Computed values

formula	case	method	remark	result
aminated monoclinic HfO2(001), with 3.8 bridging NH2 and 3.8 bridging OH per nm²	surface O atom (bonded to N and 2 Hf; accepting an H bond from O; 0.6 Å below the adsorbate-free surface's top heavy atom) beside reacted ClF3 (split into ClF (with no bond to the surface) and 2 × F (on Hf)), coverage 0.95 per nm²	r2SCAN on r2SCAN+rVV10 geometries	the surface is metastable, as it has a lower form; other products may be lower	Bader charge of O (ground state) -0.87 e; Bader charge of O (with the core hole, counting its charge) -0.50 e
single O atom inserted into amorphous Ti42C17N41	one cell, ground-state site, nearby Ti at 1.98, 2.10, 2.13 and 2.14 Å	r2SCAN	a most stable site has a host atom moved to another place, and a lower one may have been missed; a learned potential made the glass	Bader charge of O -1.30 e; rough partial volume of O -0.3 Å³; largest displacement of a host atom (one of N) 1.95 Å
hydroxylated rutile SnO2(110) with terminal OH groups at 4.7 per nm² and bridging OH groups at 4.7 per nm²	O atom (in C2F3O2; bonded to C, and to Sn of the surface) of the adsorbed product of the step OH* + CF3COOH → O2CCF3* + H2O, coverage = 0.78/nm2	r2SCAN on r2SCAN+rVV10 geometries	the product may have lower forms	Bader charge of O (ground state) -1.25 e; Bader charge of O (with the core hole, counting its charge) -0.73 e; adsorbate's gain of Bader electrons with the core hole (which overstates the charge transfer) 0.22
baddeleyite (ZrO2)	Mg_Zr–Nb_Zr pair, charge -1, atom: O with 1 Nb at 1.85 Å, 1 Mg at 2.11 Å and 1 Zr at 2.22 Å, 1.9 Å from the defect	r2SCAN	-	Bader charge of O (ground state) -1.19 e; change in the Bader charge of O (from the perfect crystal) 0.11 e
(101)-oriented α-cristobalite SiO2 with a single-silanol surface concentration of 4.9 × 10¹⁴ cm⁻²	O atom (in C4H13N2O3Si; bonded to O and C) of the adsorbed product of the step O-SiH(NMe2)2* + O3 → O-SiH(NMe2)(NMeCH2-OOOH)* (earlier: SiH(NMe2)3 binds at O-H and loses NMe2 as HNMe2), coverage = 0.61/nm2	r2SCAN on r2SCAN+rVV10 geometries	the product may have lower forms; less sure, as electrons probably drifted into a level that the hole pulls down	Bader charge of O (with the core hole, counting its charge) -0.31 e; adsorbate's gain of Bader electrons with the core hole (which overstates the charge transfer) 0.09
hydroxylated α-Al2O3(0001) surface with 15.3 bridging OH groups per nm²	surface O atom (bonded to H and 2 Al, and to W of the adsorbate; donating 2 H bonds to O; level with the adsorbate-free surface's top heavy atom) beside the adsorbed product of the step O-H* + O-WF5* → (O)2WF4* + HF (earlier: WF6 binds at O-H and loses F as HF), coverage = 0.73/nm2	r2SCAN on r2SCAN+rVV10 geometries	the product may have lower forms	Bader charge of O (ground state) -1.45 e; Bader charge of O (with the core hole, counting its charge) -0.92 e
pristine hexagonal La2O3(0001)	surface O atom (bonded to H and 3 La; 0.5 Å above the adsorbate-free surface's top heavy atom) beside reacted HF (split into F (on La) and H (on O)), coverage = 0.83/nm2	r2SCAN on r2SCAN+rVV10 geometries	other products may be lower; a little less sure, as it converged slowly	Bader charge of O (with the core hole, counting its charge) -0.83 e
AlN(10-10) surface with every topmost Al capped by one OH and every topmost N by one H	surface O atom (bonded to H and Al, and to Si of the adsorbate; donating an H bond to O; level with the adsorbate-free surface's top heavy atom) beside intact adsorbed SiH2Cl2, coverage = 1.08/nm2	r2SCAN on r2SCAN+rVV10 geometries	the surface is metastable, as it has a lower form	Bader charge of O (ground state) -1.59 e; Bader charge of O (with the core hole, counting its charge) -0.94 e
dimerized Ge(100) (2×1) fully covered by OH/H pairs, one per dimer, with the OH groups in line along one side of the row	O atom (in O2; bonded to O, and to Ge of the surface; one of 2 alike) of reacted O2 (inserted into a surface Ge-Ge bond), coverage = 0.78/nm2	r2SCAN on r2SCAN+rVV10 geometries	other products may be lower; less sure, as electrons probably drifted into a level that the hole pulls down	Bader charge of O (with the core hole, counting its charge) -0.40 e; adsorbate's gain of Bader electrons with the core hole (which overstates the charge transfer) 0.62
cubic Y2O3	Si_Y–Va_O pair, net charge -3, at the Y lattice position having 6 O atoms 2.25 to 2.33 Å away	r2SCAN	-	Bader charge of O (one atom 2.2 Å from the defect's centre) -1.58 e; Bader charge of Y (one atom 2.9 Å from the defect's centre) 2.12 e; Bader charge of Y (mean over 2 atoms 3.0 Å from the defect's centre) 2.06 e; Bader charge of O (one atom 3.1 Å from the defect's centre) -1.44 e; Bader charge of O (one atom 3.3 Å from the defect's centre) -1.42 e; Bader charge of O (one atom 3.4 Å from the defect's centre) -1.42 e
bare W(110)	O atom (in C4H10O2P; bonded to H and P, and to W of the surface) of reacted BuPO3H2 (split into C4H10O2P (on W) and OH (on W)), coverage 0.67 per nm²	r2SCAN on r2SCAN+rVV10 geometries	other products may be lower	Bader charge of O (ground state) -1.45 e; Bader charge of O (with the core hole, counting its charge) -0.95 e; adsorbate's gain of Bader electrons with the core hole (which overstates the charge transfer) 0.60
clean (101) face of TiO2 in the anatase structure	surface O atom (bonded to 2 Ti, and to Si of the adsorbate; 0.2 Å above the adsorbate-free surface's top heavy atom) beside reacted SiHCl3 (split into Cl2HSi (on O and Ti) and Cl (on Ti)), coverage = 0.86/nm2	r2SCAN on r2SCAN+rVV10 geometries	other products may be lower	Bader charge of O (ground state) -1.47 e; Bader charge of O (with the core hole, counting its charge) -0.88 e